{"formula": "amorphous InGaZnO4", "case": "O atom (bonded to 1 In and 3 Ga; 3.15 Å from the defect) at an O vacancy holding one H (charge +1; as H on metal; the missing O was bonded to 2 In, 1 Ga and 1 Zn; nearest metals In at 2.0 Å, Zn at 2.1 Å, Ga at 2.2 Å, In at 2.8 Å and Zn at 3.2 Å)", "xc": "r²SCAN", "remark": "such values missed their lab check; a learned potential made the glass", "quadrupole coupling C_Q of ¹⁷O [MHz]": -2.78, "field-gradient asymmetry η": 0.81}